DFT results

Crystal	Space group	System	Theory	Calculated band gap [eV]	experimental value
aluminum nitride	Fm-3m	-1.5% equibiaxial strain in (111)	r2SCANh	6.33	unstrained AlN (2H, P63mc): band gap = 6.2 eV (direct)
Pb6STe5	C2/m	-	hybrid DFT (HSE06)	1.02	-
MgZnTe2	P-4m2	-2.25% biaxial strain in the (001) plane	hybrid DFT (HSE06)	2.64	-
BaRuPb2O6	R-3	-	hybrid DFT (HSE06)	0.00	-
ScAu4	I4/m	+1.6% uniaxial deformation along [110]	DFT-LDA	0.00	-
Hg3ZnSTe3	Amm2	-	HISS	0.41	-
lithium orthoniobate	I4/mmm	P = 3 GPa	GW (G0W0@PBEsol)	2.81	-
InBiO4	Cmmm	+1.5% equibiaxial strain in (001)	DFT (r2SCAN)	0.00	-
HfAgGa2	P4/mmm	at the lattice parameters of NbAgGa2	hybrid DFT (HSE06)	0.00	-
TiRu3Al2	Cmmm	-	HSEsol	0.00	-
kesterite Ag2ZnGeS4	I-4	on the lattice of Ag2ZnSiS4	DD-r2SCANH	2.55	unstrained Ag2ZnGeS4 (tetragonal, I-42m): band gap = 2.5 eV
Ga4NP2Sb	P3m1	+2% uniaxial strain along [1-100], other dimensions held	vdW-DF2	0.00	-
Ba2STe	R3m	-	PBEsol0	3.05	-
K4HClBr2	P2/m	+1.5% equibiaxial strain in (001)	PBEsol+D3	3.80	-
HfTi2SnC4	P3m1	-	r2SCAN50	3.56	-
Sr2AsI	R-3m	-1.5% uniaxial strain along [1-100]	DD-PBE0+SOC	2.41	-